At the PET-OMat-S (machine-learned potential) level, rhombohedral CoNiTi2O6 [R3, no. 146] (remark: not the ground state) shows a transverse wave speed cT in a polycrystalline solid of 3.875 km/s and an elastic-constant Debye temperature TD of 590.0 K.

According to GGA-PBEsol, ScTaGaAl [Pmm2] has a transverse wave speed cT in a polycrystalline solid of 2.908 km/s and an elastic-constant Debye temperature TD of 373.9 K.

At the Stillinger-Weber (force field) level, orthorhombic CdHg2S3 [Cmc2_1, no. 36] shows a transverse wave speed cT in a polycrystalline solid of 2.086 km/s and an elastic-constant Debye temperature TD of 237.4 K.

At the MEAM (force field) level, L12 Ni3Pd shows a transverse wave speed cT in a polycrystalline solid of 2.846 km/s and an elastic-constant Debye temperature TD of 413.0 K.

At the MACE-MPA-0 (machine-learned potential) level, Sr3Ta2NbO9 [P-3m1] shows a transverse wave speed cT in a polycrystalline solid of 3.234 km/s and an elastic-constant Debye temperature TD of 452.9 K.

At the Stillinger-Weber (force field) level, orthorhombic CdHg5Zn2S4Se4 [Amm2, no. 38] shows a transverse wave speed cT in a polycrystalline solid of 1.920 km/s and an elastic-constant Debye temperature TD of 218.6 K.

At the PET-OMat-S (machine-learned potential) level, cubic CoNi3H4 [Pm-3m, no. 221] shows a transverse wave speed cT in a polycrystalline solid of 2.743 km/s and an elastic-constant Debye temperature TD of 496.5 K.

According to MACE-MPA-0 (machine-learned potential), orthorhombic AgAlSeS [I2_12_12_1, no. 24] has a transverse wave speed cT in a polycrystalline solid of 1.921 km/s and an elastic-constant Debye temperature TD of 224.8 K.